Simulation summary

| formula | space group | case | functional | elastic strain energy [meV/atom] | uniaxial stress σ (positive in tension) [GPa] |
|---|---|---|---|---|---|
| CuGaAsBr | I2_12_12_1, #24 | under uniaxial strain of -2.25% in the [100] direction | PW91 | 1.701 | -0.684 |